Computed values

crystal  symmetry  case  method  refractive index at 589 nm with excitons  lab value
B2NP  I-42d, #122  biaxial ε∥ = -1.2%, (001) plane  HSE06+BSE  2.748  -
zincblende boron arsenide  -  +1.12% [110]/[001] shear strain  HSE06+BSE  3.353  unstrained BAs (zincblende, F-43m): refractive index = 3.04 (at 908 nm)